With harmonic transition-state theory on optB88-vdW//rev-vdW-DF2, we obtain for the elementary step CF3CO* + * → CCF3* + O* on Rh(100) (remark: the same calculation in rev-vdW-DF2 missed its lab check on barriers) a log10 of the forward rate constant in s⁻¹ (200 °C) of 2.6, a log10 of the forward rate constant in s⁻¹ (300 °C) of 4.5, a log10 of the forward rate constant in s⁻¹ (400 °C) of 5.8 and a log10 of the backward rate constant in s⁻¹ (300 °C, per site at unit coverages) of 1.8.
Calculations on the elementary step CH3C(O)CHC(CH2)O* + * → CH2C(O)CHC(CH2)O* + H* on Ir(100) with harmonic transition-state theory on RPBE//rev-vdW-DF2 yield a log10 of the forward rate constant in s⁻¹ (200 °C) of 7.2, a log10 of the forward rate constant in s⁻¹ (300 °C) of 8.2, a log10 of the forward rate constant in s⁻¹ (400 °C) of 9.0 and a log10 of the backward rate constant in s⁻¹ (300 °C, per site at unit coverages) of 4.1.